DFT results

Within DFT (r2SCAN), Ag2AuZn [P4/mmm] is found to have a CIELAB lightness L* of 89, a CIELAB a* of 4, a colour coordinate b* of 5 and a C* of 7.
monoclinic Hg₃Tl₄O₂ [C2/m] was studied in r²SCAN+rVV10, where its N(EF) with SOC equals 0.03 per eV per atom.
Within DFT (r2SCAN), NiRh2Ir [P4mm] is found to have a net magnetization of 0.14 T and a spin polarization ratio at the Fermi level of -12 %.
orthorhombic GaTeBr [Cmc2₁] was studied in hybrid DFT (HSE06), where its computed VBM–CBM gap equals 2.93 eV.